compound  space group  case  method  remark  isotropic ¹³⁹La hyperfine coupling a [MHz]  axial ¹³⁹La hyperfine coupling b (A∥ = a + 2b) [MHz]
hexagonal La2O3  P-3m1  Co on La's site, charge +2, spin 3, about Cs symmetry, nucleus: La with 7 O at 2.32 to 2.77 Å, 3.38 Å from the atom with the most spin, mean of 2 alike  DD-PBE0 on HSE06 geometries  hardly checked against measurements for such a metal; a lower, rearranged state exists; the isotropic part lacks core polarization  5.51  1.63